Calculated properties

4H-silicon carbide, boron-chlorine pair (B$_{Si}$–Cl$_{C}$), 4H polytype, charge +1, spin 1/2, on the hexagonal site of C and the quasi-cubic site of Si, about C1 symmetry, nucleus: Cl with 3 Si at 2.20 to 2.48 Å and 1 B at 2.36 Å, part of the defect, 2.48 Å from the atom with the most spin | HSE06 (remark: the sign means little, as η is near 1) | ³⁵Cl quadrupole coupling constant: 18.9 MHz | nuclear quadrupole coupling asymmetry η: 0.93